Calculated properties

crystal & space group & functional & result \\
\hline
BaPbAl4Te8 & P422 & DFT-PBE & ΔE$_{f}$ -0.7 eV/atom \\
monoclinic BiGa$_{2}$AlP$_{4}$ & #6 & GFN1-xTB (tight binding) & polycrystalline shear modulus in the Voigt-Reuss-Hill approximation 29.73 GPa; E$_{Hill}$ 75.98 GPa; polycrystalline Poisson's ratio ν (Hill average) 0.278; longitudinal wave velocity of the polycrystalline aggregate 4.624 km s⁻¹; transverse wave speed c$_{T}$ in a polycrystalline solid 2.564 km s⁻¹; θ$_{D}$ from the mean sound velocity 299.4 K \\